DFT results

tetragonal GaIr2Zr (No. 139) by LAK → N(E) within ~0.2 eV of EF 0.224 states/eV per atom, mean magnitude of the group velocity on the Fermi surface 8.857 10⁵ m/s
orthorhombic CN2Nb3 (No. 38) by optB86b-vdW → N(E) within ~0.2 eV of EF 0.258 states/eV per atom
hexagonal HfN4VZr2 (No. 187) by r²SCAN → N(E) within ~0.2 eV of EF 0.464 states/eV per atom
CsCl-type RuSi (Pm-3m), -3.6% uniaxial strain along [111], other dimensions held by PBEsol → N(E) within ~0.2 eV of EF 0.093 states/eV per atom, E_strained − E_unstrained 22.26 meV per atom, uniaxial normal stress (compression negative) -17.28 GPa
rhombohedral Cu3Ir4 (No. 146), at a pressure of 20 GPa by LDA → N(E) within ~0.2 eV of EF 0.894 states/eV per atom
tetragonal CrRuVZr (No. 99), cell parameters taken from TaZrCrRu by rev-vdW-DF2 → N(E) within ~0.2 eV of EF 0.792 states/eV per atom, mean magnitude of the group velocity on the Fermi surface 3.278 10⁵ m/s, DOS spin polarization near EF -37.35 %, largest single-site spin moment (m_max) 1.131 μB
B19 IrMo (No. 51), -1% biaxial strain parallel to (001) by HSE06 → N(E) within ~0.2 eV of EF 0.541 states/eV per atom, mean magnitude of the group velocity on the Fermi surface 6.602 10⁵ m/s, E_strained − E_unstrained 6.948 meV per atom, direction-averaged in-plane stress σip (positive for tension) -7.845 GPa
rhombohedral ordered ScSe0.5S0.5 (No. 166) by HISS → N(E) within ~0.2 eV of EF 0.350 states/eV per atom, mean magnitude of the group velocity on the Fermi surface 5.000 10⁵ m/s
tetragonal In3Sc2Y (No. 123) by vdW-DF-cx → N(E) within ~0.2 eV of EF 0.599 states/eV per atom
Sr2IrRuFe2Si4 (C222) by r²SCAN+rVV10 → N(E) within ~0.2 eV of EF 0.452 states/eV per atom, DOS spin polarization near EF -29.74 %, largest single-site spin moment (m_max) 1.785 μB
tetragonal AgCuGa2 (No. 119) by r²SCAN → N(E) within ~0.2 eV of EF 0.330 states/eV per atom, mean magnitude of the group velocity on the Fermi surface 10.69 10⁵ m/s, direction-averaged ωp 8.831 eV, ab-plane unscreened plasma frequency 8.972 eV, c-axis unscreened plasma energy 8.543 eV, directionally averaged resistivity–mean free path product 7.481 10⁻¹⁶ Ω m²
orthorhombic Hf2N4VZr (No. 25) by HISS → N(E) within ~0.2 eV of EF 0.325 states/eV per atom
tetragonal Mg2PdSi2 (No. 127) by r²SCAN+SOC → N(E) within ~0.2 eV of EF 0.295 states/eV per atom
Ti3MoAl2 (P4/mmm), on the lattice of Ti3MoGa2 by r²SCAN → N(E) within ~0.2 eV of EF 0.604 states/eV per atom, direction-averaged ωp 2.611 eV, ab-plane unscreened plasma frequency 2.892 eV, c-axis unscreened plasma energy 1.928 eV, directionally averaged resistivity–mean free path product 20.53 10⁻¹⁶ Ω m², basal-plane ρλ 17.12 10⁻¹⁶ Ω m²
trigonal Au2In2Sb (No. 164), under uniaxial strain of -3% in the [11-20] direction by HSE06 → N(E) within ~0.2 eV of EF 0.352 states/eV per atom
cubic AgCoGaZn (No. 216), cell parameters taken from IrCoZnGa by HSE03 → N(E) within ~0.2 eV of EF 0.186 states/eV per atom, DOS spin polarization near EF -5.79 %, largest single-site spin moment (m_max) 1.743 μB